Computed values

## MgAu2SiS2TeSe (Cc)
MS2 results
density of states within about 0.4 eV of the Fermi energy: 0.280 states/eV per atom